Simulation summary

Compound & Space group & Method & C44 [GPa] & Maximum phonon frequency at Γ (simulation cell) [1/cm] \\
\hline
GaInZr4 & P-6m2 & MACE-MPA-0 (machine-learned potential) & 50.88 & 197.8 \\